Simulation summary

Q: What does r²SCAN+rVV10 give for polar orthorhombic (Pca21) Hf0.5Zr0.5O2 with Sn on 6.25% of the cation sites (clamped to the polar phase's (001) plane at 0% biaxial strain, in its own lowest orientation, one quasi-random Hf15Zr15Sn2O64 cell)?
A: The average effective coordination number of Sn is 6.5, the mean bond length at Sn sites is 2.114 Å, the average effective coordination number of Hf is 6.8, the mean bond length at Hf sites is 2.132 Å, the average effective coordination number of Zr is 6.8 and the mean bond length at Zr sites is 2.145 Å.

Q: What does r²SCAN+rVV10 give for polar orthorhombic (Pca21) ZrO2 with Sn on 6.25% of the cation sites (clamped to the polar phase's (111) plane at -2% biaxial strain, in its own lowest orientation, one quasi-random Zr30Sn2O64 cell)?
A: The average effective coordination number of Sn is 6.7, the mean bond length at Sn sites is 2.111 Å, the average effective coordination number of Zr is 6.8, the mean bond length at Zr sites is 2.133 Å, the average effective coordination number of O is 3.4 and the mean bond length at O sites is 2.130 Å.